Within rev-vdW-DF2, CH$_{3}$OH adsorbed on the Mo(110) surface precovered with 10.7 × 10^14 F atoms/cm² (surface cell area 1.12 nm²) (remark: the layer rearranges into a lower form than its reference) is found to have a nearest surface Mo distance from adsorbate O of 2.31 Å, a longest intra-adsorbate C-H bond length of 1.10 Å, an adsorbate C–O bond length of 1.47 Å and an adsorbate O–H bond length of 1.00 Å.
CH2C(OH)CHCO adsorbed on Pt(111) was studied in detailed balance with unit sticking on optB88-vdW//rev-vdW-DF2 (remark: the same calculation in rev-vdW-DF2 missed its lab check on binding energies), where its log10 of the desorption rate constant in s⁻¹ at 200 °C equals -9.9, its log10 of the desorption rate constant in s⁻¹ at 300 °C equals -4.8 and its log10 of the desorption rate constant in s⁻¹ at 400 °C equals -1.2.
lone cobalt atom on a free-standing one-layer 1H-MoSe$_{2}$ membrane with one vacant Se column (two Se atoms missing) (relaxed adsorbed position, 79 atoms per periodic cell of the sheet) was studied in HSE06+rVV10 on r²SCAN+rVV10 geometries, where its HOMO energy relative to the vacuum level on the atom's side equals -5.20 eV and its E$_{LUMO}$ − E$_{vac}$ (atom side) equals -4.02 eV.
An In atom (bonded to 6 O at 2.03 to 2.31 Å) in a-InGaO (In:Ga = 1:1) (pristine structure from quench run 3) was studied in LAK on r²SCAN geometries (remark: such values missed their lab check, which had only other elements; a learned potential made the glass), where its ¹¹⁵In NMR quadrupolar coupling parameter C_Q equals -234 MHz.